{"formula": "amorphous SiO2 with 4.1 OH per nm²", "case": "etch step (*O)3SiCl + HF(g) → (*O)2SiClF + *OH (HF breaking the Si-O back bond), at the Si that starts bonded to O at 1.61, O at 1.63, O at 1.64 and Cl at 2.01 Å, whose 1.64 Å bond breaks, 1.45 nm² cell", "xc": "HSE06-D3(BJ)//r2SCAN+rVV10 with a ωB97M-V cluster correction", "remark": "r2SCAN+rVV10 missed its lab check on barriers; one patch of a glass that a learned potential made; one site of one small amorphous model; the surface is metastable, as it has a lower form", "energy barrier from the adsorbed reactants to the transition state [eV]": 1.45, "saddle-point energy relative to the separated-reactant asymptote [eV]": 0.82, "reverse activation energy [eV]": 2.00}